Computed values

We ran r2SCAN+rVV10 on layered hexagonal Ga0.75Sc0.25N doped with 16.7 cat% La, held flat (stress-free, one quasi-random Ga28Sc12La8N48 cell) and found that its effective coordination number of N is 3.5 and its mean bond distance of N to its bonded neighbours is 2.043 Å.
When layered hexagonal AlN co-doped with 4.17 cat% Zn and 4.17 cat% Hf, held flat (stress-free, one quasi-random Al44Zn2Hf2N48 cell) is calculated with r2SCAN+rVV10, the effective coordination number of N is 4.6 and the mean bond distance of N to its bonded neighbours is 1.956 Å.
We ran r2SCAN+rVV10 on zinc blende AlN with Zn on 8.33% of the cation sites and Zr on 8.33% of the cation sites (stress-free, one quasi-random Al40Zn4Zr4N48 cell) and found that its effective coordination number of N is 3.9 and its mean bond distance of N to its bonded neighbours is 1.913 Å.
When layered hexagonal (held flat) AlN with Mg on 16.7% of the cation sites and Ta on 8.33% of the cation sites (clamped to the wurtzite phase's (0001) plane at -2% biaxial strain, one quasi-random Al36Mg8Ta4N48 cell) is calculated with r2SCAN+rVV10, the effective coordination number of N is 3.4 and the mean bond distance of N to its bonded neighbours is 1.821 Å.
We ran r2SCAN+rVV10 on layered hexagonal Al0.75Sc0.25N doped with 16.7 cat% La, held flat (clamped to the wurtzite phase's (0001) plane at 0% biaxial strain, one quasi-random Al28Sc12La8N48 cell) and found that its effective coordination number of N is 3.1 and its mean bond distance of N to its bonded neighbours is 1.921 Å.
When rock-salt GaN co-doped with 12.5 at.% Mg and 12.5 at.% Hf (cation basis) (stress-free, one quasi-random Ga36Mg6Hf6N48 cell) is calculated with r2SCAN+rVV10, the effective coordination number of N is 5.9 and the mean bond distance of N to its bonded neighbours is 2.133 Å.
We ran r2SCAN+rVV10 on In-doped wurtzite Al0.75Sc0.25N with In on 4.17% of cation sites (stress-free, one quasi-random Al34Sc12In2N48 cell) and found that its effective coordination number of N is 3.8 and its mean bond distance of N to its bonded neighbours is 1.937 Å.
When In-doped wurtzite Al0.83Sc0.17N with In on 16.7% of cation sites (stress-free, one quasi-random Al32Sc8In8N48 cell) is calculated with r2SCAN+rVV10, the effective coordination number of N is 3.7 and the mean bond distance of N to its bonded neighbours is 1.947 Å.
When vacancy-compensated Ti-doped rocksalt Al0.75Sc0.25N (Ti on 12.5% and vacancies on 4.17% of all cation sites) (stress-free, one quasi-random Al28Sc12Ti6N48 cell) is calculated with r2SCAN+rVV10, the effective coordination number of N is 5.5 and the mean bond distance of N to its bonded neighbours is 2.078 Å.
We ran r2SCAN+rVV10 on rock-salt AlN co-doped with 8.33 at.% Zn and 4.17 at.% V (cation basis) (stress-free, one quasi-random Al42Zn4V2N48 cell) and found that its effective coordination number of N is 5.8 and its mean bond distance of N to its bonded neighbours is 2.026 Å.
We ran r2SCAN+rVV10 on layered hexagonal Al0.75Sc0.25N doped with 8.33 cat% La, held flat (stress-free, one quasi-random Al32Sc12La4N48 cell) and found that its effective coordination number of N is 4.1 and its mean bond distance of N to its bonded neighbours is 2.013 Å.
We ran r2SCAN+rVV10 on zb-Al0.67Sc0.33N with 6.25% of the cations replaced by Ca and 2.08% of the N sites left vacant for charge compensation (stress-free, one quasi-random Al29Sc16Ca3N47 cell) and found that its effective coordination number of N is 3.7 and its mean bond distance of N to its bonded neighbours is 1.956 Å.
We ran r2SCAN+rVV10 on wurtzite AlN with Zn on 8.33% of the cation sites and Ti on 8.33% of the cation sites ((0001) film at 0% biaxial strain, one quasi-random Al40Zn4Ti4N48 cell) and found that its effective coordination number of N is 3.9 and its mean bond distance of N to its bonded neighbours is 1.900 Å.
We ran r2SCAN+rVV10 on germanium-doped, cation-deficient Al0.67Sc0.33N, hexagonal BN-like polymorph with planarity enforced, 12.5% dopant and 4.17% compensating vacancies on cation sites (stress-free, one quasi-random Al24Sc16Ge6N48 cell) and found that its effective coordination number of N is 4.2 and its mean bond distance of N to its bonded neighbours is 2.002 Å.
When wz-AlN:Zn,Hf with 16.7% Zn and 16.7% Hf as percentages of all cation sites ((0001) film at +2% biaxial strain, one quasi-random Al32Zn8Hf8N48 cell) is calculated with r2SCAN+rVV10, the effective coordination number of N is 3.8 and the mean bond distance of N to its bonded neighbours is 1.952 Å.
We ran r2SCAN+rVV10 on silicon-doped, cation-deficient Al0.75Sc0.25N, hexagonal BN-like polymorph with planarity enforced, 12.5% dopant and 4.17% compensating vacancies on cation sites (stress-free, one quasi-random Al28Sc12Si6N48 cell) and found that its effective coordination number of N is 4.0 and its mean bond distance of N to its bonded neighbours is 1.947 Å.
We ran r2SCAN+rVV10 on layered hexagonal Al0.67Sc0.33N doped with 16.7 cat% La, held flat (clamped to the wurtzite phase's (0001) plane at -3% biaxial strain, one quasi-random Al24Sc16La8N48 cell) and found that its effective coordination number of N is 3.0 and its mean bond distance of N to its bonded neighbours is 1.919 Å.
We ran r2SCAN+rVV10 on sphalerite-type Al0.83Sc0.17N with Y occupying 4.17% of the cation sublattice (stress-free, one quasi-random Al38Sc8Y2N48 cell) and found that its effective coordination number of N is 3.8 and its mean bond distance of N to its bonded neighbours is 1.929 Å.
When zinc blende AlN with Mg on 25% of the cation sites and Ti on 25% of the cation sites (stress-free, one quasi-random Al24Mg12Ti12N48 cell) is calculated with r2SCAN+rVV10, the effective coordination number of N is 3.8 and the mean bond distance of N to its bonded neighbours is 1.932 Å.
When Gd-doped wurtzite Al0.67Sc0.33N with Gd on 12.5% of cation sites (stress-free, one quasi-random Al26Sc16Gd6N48 cell) is calculated with r2SCAN+rVV10, the effective coordination number of N is 3.6 and the mean bond distance of N to its bonded neighbours is 1.983 Å.
When layered hexagonal (held flat) AlN with Ca on 16.7% of the cation sites and V on 8.33% of the cation sites (stress-free, one quasi-random Al36Ca8V4N48 cell) is calculated with r2SCAN+rVV10, the effective coordination number of N is 4.1 and the mean bond distance of N to its bonded neighbours is 1.972 Å.
When sphalerite-type Ga0.75Sc0.25N with Y occupying 2.08% of the cation sublattice (stress-free, one quasi-random Ga35Sc12YN48 cell) is calculated with r2SCAN+rVV10, the effective coordination number of N is 3.9 and the mean bond distance of N to its bonded neighbours is 1.985 Å.
We ran r2SCAN+rVV10 on wz-AlN:Mg,Hf with 16.7% Mg and 16.7% Hf as percentages of all cation sites ((0001) film at +2% biaxial strain, one quasi-random Al32Mg8Hf8N48 cell) and found that its effective coordination number of N is 3.8 and its mean bond distance of N to its bonded neighbours is 1.956 Å.
When cubic (zinc blende) Al0.75Sc0.25N with 4.17% cation substitution by Be and 4.17% anion substitution by O (stress-free, one quasi-random Al34Sc12Be2N46O2 cell) is calculated with r2SCAN+rVV10, the effective coordination number of N is 3.8, the mean bond distance of N to its bonded neighbours is 1.921 Å, the effective coordination number of O is 2.8 and the mean bond distance of O to its bonded neighbours is 1.893 Å.
When cubic (zinc blende) AlN with 4.17% cation substitution by Hf and 4.17% anion substitution by C (stress-free, one quasi-random Al46Hf2C2N46 cell) is calculated with r2SCAN+rVV10, the effective coordination number of N is 4.0 and the mean bond distance of N to its bonded neighbours is 1.901 Å.
When layered hexagonal AlN co-doped with 16.7 cat% Ca and 16.7 cat% Zr, held flat (stress-free, one quasi-random Al32Ca8Zr8N48 cell) is calculated with r2SCAN+rVV10, the effective coordination number of N is 4.1 and the mean bond distance of N to its bonded neighbours is 2.017 Å.
We ran r2SCAN+rVV10 on wz-AlN:Ca,Si with 8.33% Ca and 8.33% Si as percentages of all cation sites ((0001) film at -1% biaxial strain, one quasi-random Al40Ca4Si4N48 cell) and found that its effective coordination number of N is 3.7 and its mean bond distance of N to its bonded neighbours is 1.875 Å.
When wz-AlN:Mg,Zr with 8.33% Mg and 8.33% Zr as percentages of all cation sites ((0001) film at -2% biaxial strain, one quasi-random Al40Mg4Zr4N48 cell) is calculated with r2SCAN+rVV10, the effective coordination number of N is 3.9 and the mean bond distance of N to its bonded neighbours is 1.897 Å.
We ran r2SCAN+rVV10 on wz-AlN:Ca,Hf with 8.33% Ca and 8.33% Hf as percentages of all cation sites ((0001) film at -3% biaxial strain, one quasi-random Al40Ca4Hf4N48 cell) and found that its effective coordination number of N is 3.7 and its mean bond distance of N to its bonded neighbours is 1.892 Å.
When rock-salt GaN co-doped with 25 at.% Mg and 12.5 at.% Ta (cation basis) (stress-free, one quasi-random Ga30Mg12Ta6N48 cell) is calculated with r2SCAN+rVV10, the effective coordination number of N is 5.7 and the mean bond distance of N to its bonded neighbours is 2.126 Å.
When zinc blende GaN with Mg on 16.7% of the cation sites and Zr on 16.7% of the cation sites (stress-free, one quasi-random Ga32Mg8Zr8N48 cell) is calculated with r2SCAN+rVV10, the effective coordination number of N is 3.9 and the mean bond distance of N to its bonded neighbours is 1.989 Å.
When wz-AlN:Zn,V with 33.3% Zn and 16.7% V as percentages of all cation sites (stress-free, one quasi-random Al24Zn16V8N48 cell) is calculated with r2SCAN+rVV10, the effective coordination number of N is 3.7 and the mean bond distance of N to its bonded neighbours is 1.900 Å.